DFT results

## CsCNSe (Pnma)
MACE-MPA-0 (machine-learned potential) results
average volume per atom: 31.5 A^3/atom

## Mn4PdNi5 (Pmmm)
PBEsol results
average volume per atom: 11.9 A^3/atom

## ZrNi6Pt2 (Immm)
SevenNet-0 (machine-learned potential) results
average volume per atom: 12.9 A^3/atom

## Sn2Ge3C (Imm2)
LDA results
average volume per atom: 20.9 A^3/atom

## NbW4Mo (C2/m)
r2SCAN+SOC results
average volume per atom: 16.2 A^3/atom

## Na2H4InO4Cl (P4/nmm)
mBEEF results
average volume per atom: 13.2 A^3/atom

## BeAg2SnTe4 (I-4)
r2SCAN results
average volume per atom: 30.3 A^3/atom

## Au3CuIn (Pmmn)
r2SCAN+SOC results
average volume per atom: 18.2 A^3/atom